Simulation summary

1. PbV$_2$O$_7$ (P2$_1$): r²SCAN+U formation energy -1.91 eV per atom